Computed values

Compound  System  Theory  Remark  Quadrupole coupling C_Q of ¹¹⁵In [MHz]  Field-gradient asymmetry η
amorphous In2O3  In atom (bonded to 5 O at 2.11 to 2.17 Å), defect-free, quenched sample 4  r2SCAN  such values missed their lab check, which had only other elements; a learned potential made the glass  279  0.09